Calculated properties

rhombohedral LaLuCO in R3m, uniaxial strain ∥ [0001]: -3% by DFT (PBEsol) => average transverse strain 0.883 %
TiNiCu in I4mm, +2% uniaxial strain along [110] by DFT-LDA => average transverse strain -0.407 %
rhombohedral bismuth antimonide in R3m, uniaxial strain ∥ [0001]: +1.5% by DFT-LDA => average transverse strain -0.368 %
rhombohedral In₇P₅As₂ in R3m, uniaxial strain ∥ [0001]: +1.2% by DFT (PBEsol) => average transverse strain -0.270 %
MgZnSe2 in R3m, +0.5% uniaxial strain along [11-20] by DFT (PBEsol) => average transverse strain -0.161 %
hexagonal gallium(II) sulfide, uniaxial strain ∥ [11̄00]: -0.75% by PBE+D3(BJ) => average transverse strain 0.162 %
rhombohedral Zn₄SeTe₃ in R3m, uniaxial strain ∥ [0001]: +1.5% by DFT (PBE) => average transverse strain -0.331 %
trigonal Ge₅Si₇ in P3m1, uniaxial strain ∥ [11̄00]: -1% by DFT (PBEsol) => average transverse strain 0.223 %
orthorhombic Mn₃Fe₂RuAs₃ in Amm2, uniaxial strain ∥ [100]: +1.6% by DFT (PBE) => average transverse strain -0.677 %
Hf3Cu4Ge2 in P-62m, +2.4% uniaxial strain along [11-20] by DFT (r2SCAN) => average transverse strain -0.703 %
GaAlO3 in R32, +2.4% uniaxial strain along [0001] by DFT (PBE) => average transverse strain -0.461 %
rhombohedral Al₂PAs in R3m, uniaxial strain ∥ [112̄0]: +0.75% by DFT (PBE) => average transverse strain -0.184 %
Sr2TiSnO6 in I4/m, +3% uniaxial strain along [001] by DFT (PBE) => average transverse strain -0.867 %
TaWMoP3 in P3m1, +1.5% uniaxial strain along [0001] by DFT-LDA => average transverse strain -0.542 %
tetragonal PbSnO₂ in P4mm, uniaxial strain ∥ [001]: -1% by PBE+D3(BJ) => average transverse strain 0.122 %
stishovite (silica), uniaxial strain ∥ [110]: +3% by DFT (PBEsol) => average transverse strain -0.254 %
tetragonal Mn₂AuZn in P4/mmm, uniaxial strain ∥ [001]: -2.25% by DFT (PBE) => average transverse strain 1.011 %
trigonal Sn₂Si₄C₃Ge₃ in P3m1, uniaxial strain ∥ [11̄00]: -0.8% by rev-vdW-DF2 => average transverse strain 0.146 %
rhombohedral Li₂Co₃NbO₈ in R3̄m, uniaxial strain ∥ [11̄00]: -2% by DFT (PBE) => average transverse strain 0.601 %
hexagonal Mn₆GaSn in P6̄m2, uniaxial strain ∥ [0001]: +0.8% by DFT (PBEsol) => average transverse strain -0.144 %
tetragonal Ti₂Ga₂SnGe in P4mm, uniaxial strain ∥ [110]: -0.5% by DFT (PBEsol) => average transverse strain 0.081 %
tetragonal cupric oxide in P4₂/mmc, uniaxial strain ∥ [001]: -1.5% by DFT (PBE) => average transverse strain 0.655 %
tetragonal BiCuSeO in P4/nmm, uniaxial strain ∥ [100]: +1.6% by DFT (PBE) (remark: doubtful) => average transverse strain -0.550 %
GaAl3O6 in R3, -3% uniaxial strain along [0001] by DFT (PBE) => average transverse strain 0.610 %